* substitutional Si on the Mo site in amorphous Mo₂C, mean value over the sites sampled: r²SCAN (remark: not checked against measurements; a learned potential made the glass; sites were chosen for an easy hop of the host's atom) barrier to jump into a neighbouring Mo vacancy 0.71 eV